{"formula": "LaYbYHfSe₆", "sg": "R3", "xc": "r2SCAN meta-GGA", "volumetric mass density [g/cm3]": 6.14, "energy above the convex hull of competing phases [meV/atom]": 84, "atomization energy per atom [eV/atom]": 5.14}
{"formula": "Mg3Se2S", "sg": "Cmc21", "case": "(010) surface", "xc": "r2SCAN+rVV10", "surface energy per unit area [J m-2]": 0.6}
{"formula": "rhombohedral LaCoO₃", "experimental value": "band gap 0.5 eV (perovskite, low-spin state, t2g to eg gap)", "xc": "r2SCAN+U", "calculated minimum direct energy gap [eV]": 1.73}
{"formula": "Ir₂Ga₂Al", "sg": "I4/mmm", "xc": "r2SCAN meta-GGA", "remark": "the magnetic order is undecided", "maximum magnetic moment on an individual atom [μ_B]": 0.36, "μ0M [T]": 0.13, "magnitude of the spin polarization at the Fermi level [%]": 29, "magnetic energy difference ΔE = E_other − EFM (lowest-energy other order) [meV per magnetic atom]": 0.0}
{"formula": "La₃CSb", "sg": "P6₃/mmc", "case": "(303̄1) slab", "xc": "r2SCAN meta-GGA", "surface energy per unit area [J m-2]": 0.8}
{"formula": "monoclinic TlGaS2", "sg": "C2/c", "xc": "r2SCAN meta-GGA", "B0 [GPa]": 34}
{"formula": "Lu2O2S", "sg": "P-3m1", "xc": "r2SCAN meta-GGA", "magnetic moment per atom [Bohr magnetons per atom]": 0.0}
{"formula": "BiCu₁₆Zn₈Si₇Te₃₁I", "sg": "Cm", "xc": "HSEsol", "magnetic moment per atom [Bohr magnetons per atom]": 0.0}